First-principles data

| compound | symmetry | functional | calculated band gap [eV] |
|---|---|---|---|
| monoclinic CaPtBr5 | C2/c | r2SCAN+rVV10 | 0.00 |
| monoclinic C26H30O19 | C2 | r2SCAN+rVV10 | 2.92 |
| triclinic NaCu2NiCl6 | P-1 | HSE06 | 0.14 |
| orthorhombic CaNiOs2O8 | Cmmm | r2SCAN+U | 0.00 |
| monoclinic La4PNSe2 | P2/m | HSE06 | 0.00 |
| trigonal LaScMoO6 | P312 | HSE06 | 3.96 |
| rhombohedral HfNb6Cl18 | R-3 | r2SCAN+rVV10 | 1.14 |
| tetragonal Cs2SeCl2F4 | I4/mmm | HSE06 | 3.48 |